Formula & Case & Method & Remark & Result \\
\hline
Ga_As near the HfO$_{2}$/GaAs(110) interface & 3.1 Å into the GaAs from interface 1, the upper (110) face of GaAs against HfO2, at a site bonded to 4 Ga & hybrid DFT (HSE06) & one site in one model; this method missed its lab check & effective electron correlation energy, U_eff, of the defect in charge state 0 0.71 eV; effective electron correlation energy, U_eff, of the defect in charge state -1 -0.26 eV \\
interstitial H near the interface of amorphous La2O3 on amorphous HfO2 & 5.2 Å into the amorphous HfO2 from interface 1, bonded to 1 O at charge +1, bonded to 3 Hf at charge -1 & hybrid DFT (HSE06) & one site in one model; the H stays a proton, with its electrons on the stack's own atoms; this method missed its lab check & effective electron correlation energy, U_eff, of the defect in charge state 0 -3.57 eV \\